Simulation summary

OFR2 gives monoclinic Cu1 La1 S2 (P2_1/c) a computed widest gap near the Fermi level of 1.324 eV and a computed gap between filled and empty levels of 1.324 eV.

r2SCAN gives Ta substituting for Ca (Ta_Ca) (site 2 of 2) in two-layer pseudowollastonite (CaSiO3) (C2/c) (1 in 6) (remark: doubtful: two programs disagree under PBEsol) a largest spin moment on one atom of 1.433 μB.